Q: What does r²SCAN+U give for Tutton salt Rb2Mn(SO4)2·6H2O?
A: The average volume of rubidium atoms by Bader partitioning is 27.3 Å^3, the average volume of manganese atoms by Bader partitioning is 10.3 Å^3, the average volume of hydrogen atoms by Bader partitioning is 1.7 Å^3, the average volume of sulfur atoms by Bader partitioning is 3.6 Å^3 and the average volume of oxygen atoms by Bader partitioning is 18.0 Å^3.

Task: estimate the r2SCAN result for ordered Ta2.5Nb2.5Ir (C2/m).
Answer: average volume of tantalum atoms by Bader partitioning 17.0 Å^3, average volume of niobium atoms by Bader partitioning 15.6 Å^3 and average volume of iridium atoms by Bader partitioning 22.1 Å^3

Q: What does r2SCAN give for Eu5Ru2O12 (C2/m)?
A: The average volume of europium atoms by Bader partitioning is 15.4 Å^3, the average volume of ruthenium atoms by Bader partitioning is 10.1 Å^3 and the average volume of oxygen atoms by Bader partitioning is 13.8 Å^3.

Task: estimate the r2SCAN result for Ni2CoSb (P4/mmm).
Answer: average volume of nickel atoms by Bader partitioning 11.5 Å^3, average volume of cobalt atoms by Bader partitioning 11.3 Å^3 and average volume of antimony atoms by Bader partitioning 16.5 Å^3

Task: estimate the r²SCAN+rVV10 result for Y3ZnC3 (Pmma).
Answer: average volume of yttrium atoms by Bader partitioning 16.0 Å^3, average volume of zinc atoms by Bader partitioning 27.6 Å^3 and average volume of carbon atoms by Bader partitioning 16.1 Å^3

Task: estimate the r2SCAN result for Ni2Rh (Cmcm).
Answer: average volume of nickel atoms by Bader partitioning 10.6 Å^3 and average volume of rhodium atoms by Bader partitioning 14.4 Å^3

Q: What does r²SCAN+rVV10 give for RbCuThTe3 (Cmcm)?
A: The average volume of rubidium atoms by Bader partitioning is 28.7 Å^3, the average volume of copper atoms by Bader partitioning is 16.9 Å^3, the average volume of thorium atoms by Bader partitioning is 23.3 Å^3 and the average volume of tellurium atoms by Bader partitioning is 45.1 Å^3.

Task: estimate the r²SCAN+rVV10 result for C33H20 (I-4).
Answer: average volume of carbon atoms by Bader partitioning 12.2 Å^3 and average volume of hydrogen atoms by Bader partitioning 6.5 Å^3

Q: What does r2SCAN give for ZrMn6Ga2Sn4 (P6/mmm)?
A: The average volume of zirconium atoms by Bader partitioning is 16.9 Å^3, the average volume of manganese atoms by Bader partitioning is 13.7 Å^3, the average volume of gallium atoms by Bader partitioning is 18.5 Å^3 and the average volume of tin atoms by Bader partitioning is 24.3 Å^3.

Task: estimate the r²SCAN+rVV10 result for RbK2IBr4 (C2/c).
Answer: average volume of rubidium atoms by Bader partitioning 30.9 Å^3, average volume of potassium atoms by Bader partitioning 23.0 Å^3, average volume of iodine atoms by Bader partitioning 46.0 Å^3 and average volume of bromine atoms by Bader partitioning 46.4 Å^3

Q: What does r2SCAN give for MgNbO3F (C2/m)?
A: The average volume of magnesium atoms by Bader partitioning is 4.7 Å^3, the average volume of niobium atoms by Bader partitioning is 9.9 Å^3, the average volume of oxygen atoms by Bader partitioning is 16.3 Å^3 and the average volume of fluorine atoms by Bader partitioning is 14.0 Å^3.

Q: What does r2SCAN give for cubic ruthenium diselenide?
A: The average volume of ruthenium atoms by Bader partitioning is 15.4 Å^3 and the average volume of selenium atoms by Bader partitioning is 18.9 Å^3.

Q: What does r2SCAN give for Co3Pd2Ga8 (Cmmm)?
A: The average volume of cobalt atoms by Bader partitioning is 12.9 Å^3, the average volume of palladium atoms by Bader partitioning is 19.6 Å^3 and the average volume of gallium atoms by Bader partitioning is 14.3 Å^3.

Q: What does r2SCAN give for Sr2PdAmO6 (P21/c)?
A: The average volume of strontium atoms by Bader partitioning is 16.4 Å^3, the average volume of palladium atoms by Bader partitioning is 11.1 Å^3, the average volume of americium atoms by Bader partitioning is 14.9 Å^3 and the average volume of oxygen atoms by Bader partitioning is 13.2 Å^3.

Q: What does r²SCAN+rVV10 give for Nd(NH2SO3)3·2H2O (P-1)?
A: The average volume of neodymium atoms by Bader partitioning is 15.7 Å^3, the average volume of nitrogen atoms by Bader partitioning is 15.0 Å^3, the average volume of hydrogen atoms by Bader partitioning is 2.6 Å^3, the average volume of sulfur atoms by Bader partitioning is 3.9 Å^3 and the average volume of oxygen atoms by Bader partitioning is 16.4 Å^3.

Q: What does r2SCAN give for ZnIn4 (I4/m)?
A: The average volume of zinc atoms by Bader partitioning is 20.1 Å^3 and the average volume of indium atoms by Bader partitioning is 24.9 Å^3.